First-principles data

a-Ge$_{0.19}$Si$_{0.09}$Sb$_{0.13}$Se$_{0.59}$
functional: a learned potential
mass density: 4.343 g/cm³
number density of atoms: 33.213 atoms/nm³
mean coordination number: 2.754